Simulation summary

We ran PBEsol on r2SCAN geometries on an Ag atom occupying an Ti site in amorphous Ru50Ti50 (mean over sites) (remark: the same calculation in r2SCAN missed its lab check; a learned potential made the glass; only 1 site gave a value; sites were chosen for an easy hop of the host's atom) and found that its difference in vacancy-mediated diffusion activation energy from Ti self-diffusion, taken as barrier difference less vacancy binding energy is -0.33 eV.
When an Sn atom occupying an Ti site in amorphous TiB2 (mean over sites) is calculated with PBEsol on r2SCAN geometries (remark: not checked against measurements; a learned potential made the glass; other atoms move most in some hops; some hops end in hardly any well; some hops differ from the host atom's; sites were chosen for an easy hop of the host's atom), the difference in vacancy-mediated diffusion activation energy from Ti self-diffusion, taken as barrier difference less vacancy binding energy is -1.15 eV.